First-principles data

A defect pair of a Mg-on-B substitution and a B-on-N antisite in hexagonal boron nitride (at the measured lattice, charge +2, spin 1/2, about Cs symmetry, nucleus: B with 3 N at 1.44 to 1.47 Å, 2.66 Å from the atom with the most spin, mean of 2 alike) was studied in r2SCAN on HSE06 geometries (remark: in a test radical the isotropic part was over 25% off the all-electron value), where its ¹¹B isotropic HFCC equals 5.56 MHz and its b(¹¹B) (A∥ = a + 2b) equals 0.94 MHz.